Simulation summary

[DFT (PBE)] PbSSeZn [No. 123], at a pressure of 2 GPa: density of states within about 0.2 eV of the Fermi level = 0.215 states/eV per atom, mean Fermi velocity = 7.144 10⁵ m/s
[DFT (PBEsol)] Ag2Ga2S3Se [No. 1], (001) biaxial strain, ε = +2.4%: energy relative to the unstrained cell = 6.571 meV/atom, mean in-plane stress, positive in tension = 2.103 GPa